DFT (LDA) gives a NaCl-type SrO–BaO superlattice with (001) orientation (2 and 1 cation planes in turn, stress-free, space group I4/mmm, pseudocubic axes a ≤ b, single domain at 0 K and fixed strain) (remark: not checked against measurements) a permittivity between fields of ±1 MV/cm (normal to the layers) of 60.0, a polarization induced by 1 MV/cm (normal to the layers) of 5.22 μC/cm² and an energy density stored at 1 MV/cm (normal to the layers) of 2.31 J/cm³. r2SCAN on PBEsol geometries predicts that the 1/2⟨110⟩ pure edge dislocation in Cu in Fm-3m (b ∥ ⟨110⟩ with b = 1/2⟨110⟩, ξ ∥ ⟨112⟩, (111) glide plane, periodic array of dipoles with cores spaced 22 Å) (remark: not checked against measurements) has a line energy (core and elastic parts) of 0.577 eV/Å. LDA on r2SCAN+rVV10 geometries predicts that N-doped 180° (100) domain wall (N on the O site) in the polar orthorhombic Pca2_1 phase of Hf0.5Zr0.5O2 (with the tetragonal pattern reversed and the polar layers in register, cations ordered in planes that alternate along c, charge -1, defect at (0.25, 0.75, 0.25) of the non-polar parent's cell, 3-fold O site, one defect per 51 Å² of wall) (remark: not checked against measurements; uncorrected for its images' field, which can attract the wall) has a size of its energy difference between the two domains of 0.003 eV. RPBE predicts that GaN in P63mc (wurtzite structure, in compression along [0001], other stresses relaxed) has a true compressive stress (at 0.8% compressive strain) of 2.51 GPa, a true compressive stress (at 2% compressive strain) of 6.25 GPa, a true compressive stress (at 4% compressive strain) of 12.4 GPa, a true compressive stress (at 6% compressive strain) of 18.3 GPa, a true compressive stress (at 8% compressive strain) of 23.4 GPa and a true compressive stress (at 10% compressive strain) of 27.6 GPa. RPBE on rescaled r2SCAN geometries gives an unsupported 0.21-nm-thick nanosheet with (110) faces, made of AlRh in Pm-3m (1 ML, T = 300 K, I ∥ [1-10]) (remark: not checked against measurements) a ballistic conductance per width (Fermi level shifted by -0.2 eV) of 3.15 G₀/nm, a ballistic conductance per width (Fermi level shifted by -0.1 eV) of 3.20 G₀/nm, a ballistic conductance per width (Fermi level shifted by +0.1 eV) of 3.06 G₀/nm and a ballistic conductance per width (Fermi level shifted by +0.2 eV) of 2.97 G₀/nm. hybrid DFT (HSE06) predicts that interstitial Mg diffusion in w-AlN (path: the lowest for long-range travel within one plane, charge +2) (remark: not checked against measurements) has a migration barrier of 1.83 eV. r2SCAN+rVV10 predicts that the reaction Ta(NMe2)5 → Ta(NMe2)4* + NMe2* (Ta(NMe2)5 = pentakis(dimethylamido)tantalum) at a full inhibitor layer of aniline (bound by aniline → C6H6N* + ½ H2; 1.9 per nm²) on bare Ru(0001) (1.57 nm² cell) (remark: not checked against measurements) has a transition-state energy (relative to the separated reactants) of 0.82 eV, an activation barrier (from the adsorbed state) of 1.96 eV and a shift of the transition-state energy by the inhibitor (inhibited less uninhibited surface, each at its best site) of 3.14 eV. r2SCAN+rVV10 predicts that pyrrole adsorbed on bare α-MoO3(010) (undissociated, 0.77 molecules/nm²) (remark: the gap nearly closes, so it's sensitive to the cell and method) has a shortest hydrogen bond (N-H···O, from the adsorbate's H to the acceptor) of 2.09 Å and a largest change in C-C bond length on adsorption of 0.019 Å. HSE06 on r2SCAN geometries gives S_Si at the (111) extrinsic stacking fault in CSi in F-43m (net charge 0 e) (remark: not checked against measurements; a lower structure may be missing) a segregation energy (on the site nearest the fault plane, negative if bound) of 0.036 eV and a segregation energy (on the lowest site near the fault, negative if bound) of 0.023 eV. HSE06 on r2SCAN geometries predicts that the O atom (of those within 4 Å) whose 1s level changes most at an O vacancy holding one H (charge -1; with two electrons trapped on metals) in amorphous In-Ga mixed oxide with a molar In-to-Ga ratio of 1:5 (remark: such values missed their lab check; a learned potential made the glass; some sites include a lasting rearrangement of the glass; most sites are probably less stable than at charge +1) has a size of the quadrupole coupling C_Q of ¹⁷O (mean over 6 sites) of 4.61 MHz, a size of the quadrupole coupling C_Q of ¹⁷O (lowest of 6 sites) of 3.38 MHz, a size of the quadrupole coupling C_Q of ¹⁷O (highest of 6 sites) of 6.23 MHz and a scatter (1σ) of the size of the quadrupole coupling C_Q of ¹⁷O (over 6 sites) of 1.28 MHz. r2SCAN+rVV10 gives the etch step (*N)SiF3 + H2O(g) → *NH + SiF3(OH)(g) (H2O breaking the last Si-N back bond; once the site has reacted with 2 HF) on β-Si3N4(0001) surface with 6.0 OH groups and 6.0 NH groups per nm² (1.50 nm² surface cell) (remark: the surface is metastable, as it has a lower form) a length of the new N-H bond in the product of 1.01 Å. LC-ωPBE-D3(BJ)/SMD//B3LYP-D4 gives the aqueous cleavage of the Si-O bond of Si(OH)2-O in the ring Si(OH)2O(Si(OH)2O)3 (a cluster model of SiO2) by HF with H3O⁺ (with 3 extra water molecules treated explicitly, 1 mol L⁻¹ preassembled etchant, via an associative pathway) (remark: this method missed its lab check) a Gibbs energy of the reactant complex relative to the separated reactants (25 °C) of 11.8 kJ/mol, a Gibbs energy of the first transition state relative to the separated reactants (Si-F forms and H transfer, 25 °C) of 48.2 kJ/mol, a Gibbs energy of the first intermediate relative to the separated reactants (adduct, 25 °C) of 27.1 kJ/mol, a Gibbs energy of the second intermediate relative to the separated reactants (adduct, 25 °C) of 32.0 kJ/mol, a Gibbs energy of the third transition state relative to the separated reactants (H transfer, 25 °C) of 48.3 kJ/mol and a Gibbs energy of the third intermediate relative to the separated reactants (adduct, 25 °C) of 39.5 kJ/mol.